Calculated properties

Sn2Ni21P6 (Fm-3m) | r²SCAN | modulus of rigidity (G) 61.6 GPa | tensile modulus 168 GPa | Poisson's ratio (μ) 0.36 | calculated density 8.25 g/cm³ | inverse volume compressibility 204 GPa | A^U 0.00 [experiment: density 7.996 g/cm³ (C6Cr23 type, single crystal, X-ray density)]
Li4GdSbO6 (C2) | r²SCAN shifted to the HSE06 gap | refractive index at 589 nm nearly normal to the ab plane 1.81 | RI at 589 nm (vibration direction 5° from a) 1.85 | refractive index nb at 589 nm 1.87